We ran r²SCAN on tetragonal Pt8Cu3Ag intermetallic (No. 115) (remark: doubtful: it includes the strain energy of another functional's geometry) and found that its mixing energy relative to Pt2Ag and Pt2Cu in the Fd-3m structure is -0.034 meV per atom.